DFT results

Pd2CaPAs (space group I4mm), tin-for-arsenic substitution, 1 of 9 replaced | DFT-PBEsol | DOS within ~0.4 eV of EF 0.405 states/eV per atom
D022 Al3Ta (space group I4/mmm) | r2SCAN-L | DOS within ~0.4 eV of EF 0.174 states/eV per atom
CrCoAs2 (space group Pmn21), (1 0 0) slab, d_slab = 5.2 Å | DFT (r2SCAN) | DOS within ~0.4 eV of EF 0.500 states/eV per atom | degree of spin polarisation around EF 15.57 % | highest spin magnetic moment among all atomic sites 3.322 μ_B
Ag15In4Sb (space group P4/mmm) | r2SCAN+D4 | DOS within ~0.4 eV of EF 0.283 states/eV per atom